First-principles data

Rb2Mg2Te3 (C2/c) | r²SCAN+rVV10 | volume 37 Å³/atom